DFT results

| compound | case | theory | remark | net s spin on the atom (in its PAW sphere) [electrons] | net p spin on the atom (in its PAW sphere) [electrons] |
|---|---|---|---|---|---|
| amorphous InGaZnO4 | O atom (neighbours Ga at 1.91 Å (which has 5 O), In at 2.16 Å (4 O), In at 2.20 Å (5 O); 4.4 Å from the defect) at an O vacancy holding one H (charge 0; as H on metal; the missing O was bonded to 1 In, 1 Ga and 1 Zn; nearest metals Ga at 1.8 Å, Zn at 2.1 Å, In at 2.5 Å, Zn at 2.7 Å and Zn at 3.2 Å) | LAK on r2SCAN geometries | a learned potential made the glass; it may ionize in a larger cell; this form is never the stable one in HSE06 | 0.006 | 0.067 |